DFT results

With r2SCAN, we obtain for Y2FeGe2 in C2/m an elastic constant C44 of 63.2 GPa, an elastic constant C55 of 47.7 GPa, an elastic constant C66 of 70.6 GPa, an elastic constant C15 of -6.6 GPa, an elastic constant C25 of 0.4 GPa and an elastic constant C35 of 7.1 GPa.
Calculations on Au2P2S6 in C2/m with r²SCAN+rVV10 yield a dNN(P–S) of 1.99 angstrom and a dNN(Au–S) of 2.48 angstrom.
Calculations on Na4Pa3NbN8 in R-3m with HSE06 yield a calculated E_gap of 2.54 eV.
With r2SCAN, we obtain for K2Y(CO3)(PO4) in P2_1/m a conduction-band effective mass of 0.61 m0.
With r²SCAN+U, we obtain for Ca2LaMoO6 in P2_1/c a ΔE_hull of 85 meV atom⁻¹ and a theoretical density of 4.95 g/cc.
With r²SCAN+rVV10, we obtain for Cs2KInSb2 in Ibam a ΔHf of -0.64 eV/atom.
Calculations on Sr5PtAg2 in C2/c with r2SCAN yield a DOS(EF) of 0.55 per eV per atom.
With r2SCAN, we obtain for YNiPb in Pnma a modulus of elasticity in shear of 39.7 GPa, a Young's modulus of elasticity of 104 GPa, a Poisson coefficient of 0.31, a theoretical density of 9.31 g/cc, a bulk modulus of 90.2 GPa and a universal anisotropy factor AU of 0.58.
With r2SCAN, we obtain for Eu(SeO3)Br in Pnma a dNN(Se–O) of 1.68 angstrom, a dNN(Eu–O) of 2.26 angstrom and a dNN(Eu–Br) of 2.94 angstrom.
Calculations on Ho2Ni2Sn in P4/mbm with r2SCAN yield a Ho 5d PDOS at EF (states/eV/Ho atom) of 0.57, a Ni 3d PDOS at EF (states/eV/Ni atom) of 0.37, a Sn 5s PDOS at EF (states/eV/Sn atom) of 0.027 and a Sn 5p PDOS at EF (states/eV/Sn atom) of 0.37.
Calculations on Ag3GeP7 in P2_1/m with r2SCAN yield an electron mass 16° off the ab-plane normal of 0.32 m0, an electron effective mass along the b axis of 0.38 m0 and an electron effective mass along a direction 16° from [100] of 0.66 m0.
Calculations on Sr12Zn6In in Im-3 with r2SCAN yield an average volume of strontium atoms by Bader partitioning of 27.7 Å³, an average volume of zinc atoms by Bader partitioning of 45.1 Å³ and an average volume of indium atoms by Bader partitioning of 79.6 Å³.
Calculations on NiPt in P2/m with r2SCAN yield an average Ni Bader charge of 0.37 e and an average Pt Bader charge of -0.37 e.
Calculations on Mg8Ir2Au in C2/m with r2SCAN yield a reflectivity at 450 nm of 58 %, a reflectivity at 550 nm of 57 %, a reflectivity at 633 nm of 61 % and a reflectivity at 650 nm of 62 %.
Calculations on Ta3W4Mo in P4/mmm with r2SCAN yield an elastic constant C11 of 434 GPa, an elastic constant C12 of 194 GPa, an elastic constant C13 of 183 GPa, an elastic constant C33 of 441 GPa, an elastic constant C44 of 96.5 GPa and an elastic constant C66 of 88.0 GPa.
With r2SCAN, we obtain for Ta6PtAl in Pm-3 a Vzz(Ta) of -9.93 ×10²¹ V/m², a Ta quadrupolar asymmetry parameter ηQ of 0.82, a Ta quadrupolar coupling magnitude of 761 MHz, a Ta NQR frequency ν_NQR (highest line) of 151 MHz, a Vzz(Pt) of 0.00 ×10²¹ V/m² and a Vzz(Al) of 0.00 ×10²¹ V/m².
With r2SCAN, we obtain for Ba2Au15Sn2 in R-3m a product of resistivity and electron mean free path along the least favourable axis of 29.3 ×10⁻¹⁶ Ω m².
With r²SCAN+U+rVV10, we obtain for Rb2KVI6 in R-3 a Curie temperature of 3.7 K, a magnetic transition temperature from mean-field theory (MFT) of 5.1 K, a paramagnetic Curie–Weiss temperature of 5.1 K and a width of the magnon spectrum of 2.4 meV.
Calculations on C17H14CuN5S in P-1 with r²SCAN+rVV10 yield a valence-band hole effective mass at an angle of 19° to the reciprocal axis a* of 20 m0 and a hole eff. mass (8° from c) of 39 m0.
Calculations on Ba4N2ClF in R-3m with r²SCAN+rVV10 yield a Cl quadrupolar coupling magnitude of 2.81 MHz, a Cl NQR frequency ν_NQR (highest line) of 1.41 MHz, a Vzz(F) of -0.51 ×10²¹ V/m² and a F quadrupolar asymmetry parameter ηQ of 0.00.
With r2SCAN, we obtain for CaCu2F6 in C2/m a ΔHf of -2.60 eV/atom.
Calculations on Cs2AgNpI6 in P-3m1 with HSE06 yield a calculated E_gap of 3.15 eV.
With r²SCAN+rVV10, we obtain for Ba8As5O in I-4 a dNN(Ba–O) of 2.83 angstrom and a dNN(Ba–As) of 3.20 angstrom.
Calculations on Cs3Sr2PaSe6 in C2/m with r²SCAN+rVV10 yield a Vzz(Sr) of 2.41 ×10²¹ V/m², a Sr quadrupolar asymmetry parameter ηQ of 0.23, a Sr quadrupolar coupling magnitude of 17.8 MHz, a Sr NQR frequency ν_NQR (highest line) of 2.95 MHz, a Vzz(Pa) of 3.87 ×10²¹ V/m² and a Pa quadrupolar asymmetry parameter ηQ of 0.48.